Compound; Symmetry; Case; Functional; Remark; Result
Y4ScSe4; I4/m; -; SevenNet-l3i5 (machine-learned potential); -; compression modulus 71 GPa
RuSn3Pb5; #38; -; MACE-MPA-0 (machine-learned potential); doubtful: the cell and its end members may not have kept one structure; excess enthalpy over a mechanical mixture of P-62m RuSn8 and P-62m RuPb8 23.92 meV per atom
TiCo4Al5; #123; -; DFT-HSE06; -; mean density of states in a window of roughly ±0.4 eV centred on E_F 0.247 states/eV per atom
Fe5Co3Pt2; #123; -; SevenNet-l3i5 (machine-learned potential); -; lowest optical phonon frequency at Γ (imaginary shown as negative) 49.19 cm^-1
BaSb2O4; C2/m; -; MS0; doubtful; m_e* 2.69 m_0
Ca2Zr3O8(100) slab; #12; 10.5 Å film; DFT-r2SCAN; -; ionization potential 4.58 eV
Cu2ZnI4(101) slab; #121; 15.9 Å film; DFT-HSE06; -; EA 2.92 eV
BaAuGe2; Cmcm; (001) surface, 11.2 Å film; DFT-r2SCAN; -; mean density of states in a window of roughly ±0.2 eV centred on E_F 0.461 states/eV per atom
Pb7SeTe6; #139; V_{Pb}[0] center (site 2 of 4), 28-atom cell, from the pure elements; DFT-HSE06; doubtful: it includes the strain energy of another functional's geometry; formation energy 1.71 eV
Tl2Se5; #12; -; DFT-HSE06; -; shortest interatomic distance d_min 2.349 Å
PbSnSSe; #166; Al_{Sn} center, 1 in 8; DFT-r2SCAN; -; "unit-cell parameter a 4.237 Å; cell parameter along the c axis 41.21 Å; average distance from the impurity site to the 6 nearest atoms 2.658 Å; change in cell volume per atom -1.036 %"
Co2PtAl3; #123; -; MACE-MPA-0 (machine-learned potential); doubtful: it relaxed to a cell whose proportions differ from the given one's by over 8%; atomic volume 12.6 Å³/atom
Hf6VC7; #12; Vac_{C}[0] center (site 4 of 4), 42-atom cell, from the pure elements; DFT-r2SCAN; -; formation energy -0.15 eV
Cs2Pt3S4; #69; Pt_{S}[0] center, 36-atom cell, from the pure elements; DFT-r2SCAN; -; formation energy 3.04 eV
CrTiTaC3; #8; Mn_{Cr} center (site 2 of 2), 1 in 4; HSEsol; doubtful: the cell isn't fully relaxed; "mean density of states in a window of roughly ±0.4 eV centred on E_F 0.129 states/eV per atom; spin polarisation near the Fermi level 4.86 %; total magnetic moment per cell 0.251 Bohr magnetons; maximum atom-resolved spin moment 2.775 Bohr magnetons"
Ag2NiGaF8(010) slab; #65; 11.1 Å film; DFT-PBEsol; doubtful; E_surf 0.14 J/m²
bismuth oxytelluride (Bi2O2Te); #139; Sb_{Bi} center, 10% Sb; DFT-PBEsol; -; mean density of states in a window of roughly ±0.4 eV centred on E_F 0.075 states/eV per atom
ReOCl4; #79; P_{O} center, 1 in 5; r2SCAN+rVV10; -; "calculated largest energy gap near the Fermi level 0.946 eV; calculated HOMO-LUMO gap 0.946 eV"
YZnPS; R-3m; sheet, 2 layers; r2SCAN+D3(BJ)-ATM; -; m_e* 0.30 m_0
Ta3W2Mo; #10; -; vdW-DF3-opt2; -; mean density of states in a window of roughly ±0.2 eV centred on E_F 0.712 states/eV per atom
Co3Al2Si(110) slab; #123; 3.9 Å film; DFT-r2SCAN; -; E_surf 2.07 J/m²
AgCuIn4; #66; V_{In}[0] center (site 1 of 2), 36-atom cell; HSE03; doubtful; mean density of states in a window of roughly ±0.4 eV centred on E_F 0.324 states/eV per atom
GaAlP2(100) slab; #12; 19.3 Å film; r2SCAN+D4; -; E_surf 0.60 J/m²
Ba2CuO3; #71; Zn_{Cu} center, 1 in 5; DFT-PBEsol; -; "unit-cell parameter a 3.742 Å; unit-cell parameter b 4.139 Å; cell parameter along the c axis 12.93 Å; average distance from the impurity site to the 4 nearest atoms 2.037 Å; change in cell volume per atom 0.810 %"
PtNiO2(11-20) slab; #166; 4.3 Å film; DFT-PBEsol; not the ground state; "mean NN distance 1.885 Å; distance between the top and bottom atomic planes of the slab 2.827 Å; shortest interatomic distance d_min 1.862 Å"
Y3CuPd3Ga4; #44; -; DFT-PBEsol; -; calculated energy gap 0.00 eV
Ti3Bi; #5; V_{Ti}[0] center (8-fold site), 32-atom cell, Ti-rich; r2SCAN+D3(BJ)-ATM; doubtful: it includes the strain energy of another functional's geometry; formation energy 1.17 eV
TiNb5Al2C4; #156; Sn_{Nb} center (site 2 of 5), 1 in 20; DFT-PBEsol; -; mean density of states in a window of roughly ±0.4 eV centred on E_F 0.345 states/eV per atom
ZrPtSi; #186; Cu_{Pt} center, 1 in 12; DFT-PBEsol; -; mean density of states in a window of roughly ±0.4 eV centred on E_F 0.307 states/eV per atom
Ba2Pt3; -; slab cut parallel to the (110) plane, about 7 Å thick, with Pd for the outermost Pt; DFT-r2SCAN; -; E_vac − E_F 2.90 eV
Zr5Sc3Pb8; Cm; -; MS-B86bl; -; mean density of states in a window of roughly ±0.4 eV centred on E_F 0.503 states/eV per atom
V2FeGa; #40; Vac_{V}[0] center (site 2 of 2), 32-atom cell; DFT-HSE06; -; mean density of states in a window of roughly ±0.4 eV centred on E_F 0.517 states/eV per atom